Calculated properties

PBE+D3(BJ) gives a substitutional indium impurity (InAl) in hcp aluminium in P63/mmc, #194 (1 in 48) (remark: doubtful) a DOS near E_F (about ±0.4 eV) of 0.379 states/eV per atom.
DFT (PBEsol) gives TiAuAg2 (110) in P4/mmm, #123 (7.1 Å film) a magnetic moment per atom of 0.30 μB per atom.
DFT-LDA predicts that Co substituting for Ti (site 3 of 3) in Ti3NiO6 in R3 (1 in 12) has a total spin magnetic moment of the cell of 5 μ_B and a highest spin magnetic moment among all atomic sites of 2.062 μ_B.
MACE-MPA-0 (machine-learned potential) gives neutral oxygen in an interstitial position (O_i) in tetragonal lanthanum carbide (24-atom cell, La-rich) a ΔE_f of -2.26 eV.
DFT (PBEsol) gives a neutral indium vacancy (VIn) in rocksalt indium mononitride in Fm-3m, #225 (32-atom cell) a mean radial shift ⟨Δr⟩ of the defect's first neighbours (negative if inward) of 0.157 Å and a maximum host-atom displacement of 0.157 Å.
DFT (PBEsol) predicts that a substitutional carbon impurity at the nitrogen site (CN) in a sheet of boron nitride (BN) (1 in 16) has a total spin magnetic moment of the cell of 1 μ_B and a highest spin magnetic moment among all atomic sites of 0.276 μ_B.
DFT (PBEsol) predicts that the (10-11) facet of iron sesquioxide (Fe2O3) in R-3c, #167 (7.8 Å film) has a magnetic moment per atom of 0.79 μB per atom.
DFT (PBE) gives In6Al (100) in C2/m, #12 (11.7 Å film) an average nearest-neighbor distance of 3.133 Å, a separation of the film's two opposite outermost atomic planes of 9.757 Å and a closest atom–atom distance of 3.012 Å.
PW91 gives Li2SnN2 in P-3m1, #164 a volume per atom of 10.6 Å^3/atom.
DFT (PBE) predicts that a substitutional lead impurity at the aluminum site (PbAl) (next to 3 As and 1 Sb) in ordered In0.25Ga0.25Al0.5As0.5Sb0.5 in Pm, #6 (under +1.2% of biaxial strain in the (001) plane (on the ordered crystal's own axes), 1 in 8) has a unit cell dimension a of 7.505 Å, a cell length b of 4.358 Å, a cell length c of 7.550 Å, a doped-site bond distance d_avg, averaged over the 4 nearest neighbours of 2.894 Å and a ΔV/V (per-atom volumes) of 0.773 %.
DFT (PBEsol) gives TaW6Mo in R-3m, #166 a DOS near E_F (about ±0.4 eV) of 0.399 states/eV per atom.
Experimentally, LiTaO3 (R3c) has a bulk modulus of 125.9 GPa (single crystal, 298 K, constant E, Reuss value from measured single-crystal elastic constants). DFT-LDA predicts that LiNbO3-type lithium metatantalate has a bulk modulus B_0 of 141 GPa.